Calculated properties

crystal	symmetry	case	method	result	measured
MgCd₂O₃	P3̄m1	+2% biaxial strain in the (0001) plane	PBEsol	volume per atom 12 Å^3/atom	-
1T-NbSe₂	-	-1.5% biaxial strain in the (0001) plane, other dimensions held	LDA	electronic DOS in a window of about ±0.2 eV centered on the Fermi energy 0.517 states/eV per atom; mean magnitude of the group velocity on the Fermi surface 5.543 10⁵ m/s	-
Nb₂O₅	Pmm2	-1.6% biaxial strain in the (010) plane	PBEsol	lattice parameter a 3.747 Å; b-axis length 7.391 Å; c-axis lattice parameter 6.085 Å; crystallographic density Dx 5.239 g/cm³; avg. NN distance rNN 1.905 Å; minimum first-shell distance around O 1.873 Å	unstrained Nb2O5 (phase not stated): density = 4.47 g/cm³
ZnTe	-	2D sheet	HSE06	ionization energy 5.6 eV	-
BiSbSe₃	-	2D sheet	rSCAN	calculated band gap Eg 0.9 eV	-
Ru₃Pt	Pm3̄m	-	PBEsol	volume per atom 14 Å^3/atom	-
TiSiC₂	P6₃mc	-	PET-OMat-S (machine-learned potential)	volume per atom 12 Å^3/atom	-
Ti2VSe3Te3	P3m1	on the lattice of Hf2VSe3Te3	PBE+D3(BJ)	avg. NN distance rNN 2.622 Å; mean bond length between the Ti site and its 6 nearest neighbours 2.676 Å	-